Formula  Space group  Case  Functional  Remark  γ_surf [J/m2]  experiment
Co₂CSe(100) slab  Pmn2₁  film thickness 7.0 Å  PBE  -  0.60  -
Ga₄AlSb₅(100) slab  Imm2  film thickness 8.8 Å  PBE  -  0.48  -
Pb₂SSe(110) slab  P4mm  film thickness 15.3 Å  PBEsol  -  0.27  -
In₂AlP₂As(112̄0) slab  P3m1  film thickness 8.3 Å  PBE  -  0.53  -
NbWGe₂Si₂(100) slab  C2/m  film thickness 12.2 Å  PET-MAD-S 1.6 (machine-learned potential)  -  1.58  -
B1 AlN(110) slab  -  film thickness 5.7 Å  PBEsol  -  3.25  -
Ag₂HgSiTe₄(100) slab  I4̄2m  film thickness 15.7 Å  PBEsol  -  0.39  -
La₂YLuO₆(112̄0) slab  P3m1  film thickness 3.8 Å  MACE-MPA-0 (machine-learned potential)  -  0.98  -
TiMo  Cmmm  (100) surface, 6.3 Å film  PBE  -  2.50  -
FeNi₃B₄(010) slab  Amm2  film thickness 5.7 Å  PBEsol  -  2.97  -
Zr₄C₃N(112̄0) slab  R3̄m  film thickness 5.0 Å  LDA  doubtful: it includes the strain energy of another functional's geometry  3.72  -
Ba3Cd2Sb4  C2/m  (010) surface, 9.9 Å film  TPSS  doubtful: it includes the strain energy of another functional's geometry  0.55  -
rutile-type SiO₂(001) slab  -  film thickness 8.1 Å  BKS (force field)  -  4.22  SiO2 (phase not stated): mean surface energy = 0.2577 J/m² (powder, filler surface in air, sum of dispersion and polar components, gravimetric wetting measurement)
CsCl-type RuSi  Pm-3m  (110) surface, 8.3 Å film  PBE  -  1.65  -
PdNi(112̄0) slab  R3̄m  film thickness 9.4 Å  PET-OMat-S (machine-learned potential)  -  1.73  -
NiSi(010) slab  Pmmn  film thickness 6.5 Å  PBEsol  -  1.93  -